Simulation summary

formula; symmetry; case; method; volume per atom [Å^3/atom]
cristobalite-type PNO; I2₁2₁2₁, #24; under biaxial strain of +2% in the (010) plane; PBEsol; 13.1